Calculated properties

LiCrAsO$_{4}$ (No. 62) by PBE+U => lattice parameter along the a axis 9.706 Å, b-axis length 6.463 Å, c-axis length 5.192 Å
cubic SrVO$_{3}$ (No. 221), ferromagnetically ordered by SCAN (remark: doubtful) => highest spin magnetic moment among all atomic sites 0.969 μ_B
Ba$_{2}$SnTiO$_{6}$ (No. 225) by DFT-LDA (remark: doubtful: it includes the strain energy of another functional's geometry) => ΔH$_{f}$ -3.1 eV per atom
Bi2Te2Se, sheet by GGA-PBE => lattice parameter along the a axis 4.349 Å, mean distance to the closest neighbouring atom 3.045 Å, height difference Δz between the highest and lowest atoms 7.439 Å, minimum first-shell distance around Bi 2.906 Å, longest Bi–neighbour distance in the first coordination sphere 3.278 Å
Ag$_{6}$MnO$_{4}$ (No. 186) by r²SCAN => highest spin magnetic moment among all atomic sites 1.636 μ_B
WP (No. 109) by rev-vdW-DF2 => N(E) within ~0.2 eV of E$_{F}$ 0.538 states/eV per atom, mean Fermi velocity ⟨v$_{F}$⟩ 4.715 10⁵ m/s
Ta$_{4}$C$_{5}$ (No. 87), biaxially strained by -2% in the (001) plane by SevenNet-l3i5 (machine-learned potential) => strain energy 18.00 meV/atom, average in-plane stress (σ$_{xx}$ + σ$_{yy}$)/2 (tensile > 0) -12.35 GPa
CoZnO$_{2}$ (No. 156) by PET-OMat-S (machine-learned potential) (remark: not the ground state) => volume 12 Å³ per atom